{"compound": "one He atom on free-standing monolayer h-BN with a ten-atom hole (two fused rings) whose 8 rim atoms each carry one H", "system": "the relaxed defect's two sides differ, and one is called the upper", "method": "transition-state theory on RPBE-D3(0) on r2SCAN+rVV10 geometries", "remark": "not checked against measurements; rough, by a factor of ten or more; no tunnelling", "log10 of the number of permeation-barrier crossings per pore per second from feed gas at 1 bar and 25 °C": 8.1, "log10 of the number of permeation-barrier crossings per pore per second from feed gas at 1 bar and 400 °C": 8.0}
{"compound": "one Ne atom on free-standing graphene with a ten-atom hole (two fused rings) whose 8 rim atoms each carry one H", "method": "transition-state theory on rev-vdW-DF2 on r2SCAN+rVV10 geometries", "remark": "not checked against measurements; rough, by a factor of ten or more; no tunnelling", "log10 of the number of permeation-barrier crossings per pore per second from feed gas at 1 bar and 25 °C": 6.3, "log10 of the number of permeation-barrier crossings per pore per second from feed gas at 1 bar and 400 °C": 6.9}
{"compound": "single H2O molecule on suspended graphene with one H-terminated nanopore (one six-atom ring missing, one H on each of 6 rim atoms)", "method": "transition-state theory on HSE06-D3(BJ) on r2SCAN+rVV10 geometries", "remark": "not checked against measurements; rough, by a factor of ten or more; no tunnelling", "log10 of the number of permeation-barrier crossings per pore per second from feed gas at 1 bar and 25 °C": -14.8, "log10 of the number of permeation-barrier crossings per pore per second from feed gas at 1 bar and 400 °C": -3.8}
{"compound": "free-standing graphene sheet with one S atom on it and a V_6 pore (one missing hexagon) whose 6 edge atoms are replaced by O", "method": "transition-state theory on rev-vdW-DF2 on r2SCAN+rVV10 geometries", "remark": "not checked against measurements; assumes that the spin changes freely; rough, by a factor of ten or more; no tunnelling", "log10 of the hopping rate in 1/s over the barrier through the sheet, from the landing position at 25 °C": -19.7, "log10 of the hopping rate in 1/s over the barrier through the sheet, from the landing position at 400 °C": -1.3}
{"compound": "single krypton atom on a pristine suspended graphene membrane", "method": "transition-state theory on HSE06-D3(BJ) on r2SCAN+rVV10 geometries", "remark": "not checked against measurements; bonds of the sheet break open; rough, by a factor of ten or more; no tunnelling", "log10 of the number of permeation-barrier crossings per pore per second from feed gas at 1 bar and 25 °C": -336.0, "log10 of the number of permeation-barrier crossings per pore per second from feed gas at 1 bar and 400 °C": -145.8}
{"compound": "one phosphorus atom on free-standing single-layer hexagonal BN containing a single boron vacancy", "method": "transition-state theory on r2SCAN+rVV10", "remark": "not checked against measurements; only between two bound sites, not for getting free; leaving the opening costs more; rough, by a factor of ten or more; no tunnelling", "log10 of the hopping rate in 1/s over the barrier through the sheet, from the landing position at 25 °C": -59.0, "log10 of the prefactor for crossing the barrier through the sheet in s⁻¹ (from where it lands, 25 °C)": 12.9, "log10 of the hopping rate in 1/s over the barrier through the sheet, from the landing position at 400 °C": -18.9, "log10 of the prefactor for crossing the barrier through the sheet in s⁻¹ (from where it lands, 400 °C)": 12.9}
{"compound": "one He atom on free-standing monolayer 1T-HfS2 with one S vacancy in the upper face", "method": "transition-state theory on r2SCAN+rVV10", "remark": "not checked against measurements; rough, by a factor of ten or more; no tunnelling", "log10 of the number of permeation-barrier crossings per pore per second from feed gas at 1 bar and 25 °C": -32.5, "log10 A (through-sheet barrier-crossing prefactor A in s⁻¹ per opening, from gas at 1 bar, 25 °C)": 5.9, "log10 of the number of permeation-barrier crossings per pore per second from feed gas at 1 bar and 400 °C": -10.7, "log10 A (through-sheet barrier-crossing prefactor A in s⁻¹ per opening, from gas at 1 bar, 400 °C)": 6.3}
{"compound": "one chlorine atom on free-standing single-layer hexagonal BN containing a single boron vacancy", "method": "transition-state theory on RPBE-D3(0) on r2SCAN+rVV10 geometries", "remark": "not checked against measurements; rough, by a factor of ten or more; no tunnelling", "log10 of the hopping rate in 1/s over the barrier through the sheet, from the landing position at 25 °C": -23.7, "log10 of the hopping rate in 1/s over the barrier through the sheet, from the landing position at 400 °C": -3.7}
{"compound": "single Ne atom interacting with a perfect free-standing monolayer of 1H-WSe2", "method": "transition-state theory on rev-vdW-DF2 on r2SCAN+rVV10 geometries", "remark": "not checked against measurements; rough, by a factor of ten or more; no tunnelling", "log10 of the number of permeation-barrier crossings per pore per second from feed gas at 1 bar and 25 °C": -121.0, "log10 of the number of permeation-barrier crossings per pore per second from feed gas at 1 bar and 400 °C": -50.2}
{"compound": "one neon atom on suspended monolayer 1H-WS2 with a single top-side sulfur vacancy", "method": "transition-state theory on HSE06-D3(BJ) on r2SCAN+rVV10 geometries", "remark": "not checked against measurements; rough, by a factor of ten or more; no tunnelling", "log10 of the number of permeation-barrier crossings per pore per second from feed gas at 1 bar and 25 °C": -155.3, "log10 of the number of permeation-barrier crossings per pore per second from feed gas at 1 bar and 400 °C": -65.5}
{"compound": "one Br atom on free-standing monovacancy (V_C) graphene", "method": "transition-state theory on RPBE-D3(0) on r2SCAN+rVV10 geometries", "remark": "not checked against measurements; the atom probably desorbs more easily than it passes; rough, by a factor of ten or more; no tunnelling", "log10 of the hopping rate in 1/s over the barrier through the sheet, from the landing position at 25 °C": -90.0, "log10 of the hopping rate in 1/s over the barrier through the sheet, from the landing position at 400 °C": -33.3}
{"compound": "one He atom on free-standing graphene with a six-atom hole (one ring)", "method": "transition-state theory on r2SCAN+rVV10", "remark": "not checked against measurements; rough, by a factor of ten or more; no tunnelling", "log10 of the number of permeation-barrier crossings per pore per second from feed gas at 1 bar and 25 °C": 5.6, "log10 A (through-sheet barrier-crossing prefactor A in s⁻¹ per opening, from gas at 1 bar, 25 °C)": 7.5, "log10 of the number of permeation-barrier crossings per pore per second from feed gas at 1 bar and 400 °C": 6.8, "log10 A (through-sheet barrier-crossing prefactor A in s⁻¹ per opening, from gas at 1 bar, 400 °C)": 7.6}